First-principles data

[MACE-MPA-0 (machine-learned potential)] Ge2NPO (Cc, No. 9): energy of formation = -0.43 eV/atom
[DFT-LDA] zinc-blende CdSe (F-43m): hole mass (harmonic mean over directions) = 0.102 m_e; vs experiment: CdSe (P63mc): hole mass 0.6 m_e